Simulation summary

ScRu2P2 [I4/mmm, no. 139] by DFT-PBEsol => mean density of states in a window of roughly ±0.2 eV centred on EF 0.391 states/eV per atom, G_VRH 99.05 GPa, E_VRH 255.6 GPa, C11 353.1 GPa, C12 145.3 GPa, C13 122.2 GPa
Pd6ZnSi(100) surface [I4/mmm, no. 139], 6.1 Å thick layer by r2SCAN+rVV10 (remark: doubtful) => mean density of states in a window of roughly ±0.2 eV centred on EF 0.733 states/eV per atom
NdAl2Ge2(11-20) surface [P-3m1, no. 164], 4.2 Å thick layer by DFT-PBEsol (remark: doubtful) => mean density of states in a window of roughly ±0.2 eV centred on EF 1.426 states/eV per atom
InNiGe [F-43m, no. 216] by DFT-r2SCAN => mean density of states in a window of roughly ±0.2 eV centred on EF 0.360 states/eV per atom, mean Fermi velocity ⟨vF⟩ 8.726 10⁵ m/s
Ba2CaCu2ZnO6(101) surface [P4/mmm, no. 123], 11.0 Å thick layer by WC => mean density of states in a window of roughly ±0.2 eV centred on EF 0.243 states/eV per atom
LaGa2Si2 [P-3m1, no. 164] by mBEEF => mean density of states in a window of roughly ±0.2 eV centred on EF 0.361 states/eV per atom
TaNb2Al [P4/mmm], (110) surface, 11.9 Å film by DFT-r2SCAN => mean density of states in a window of roughly ±0.2 eV centred on EF 0.821 states/eV per atom
HfNi2As2(11-20) surface [P-3m1, no. 164], 5.9 Å thick layer by MS1 => mean density of states in a window of roughly ±0.2 eV centred on EF 0.560 states/eV per atom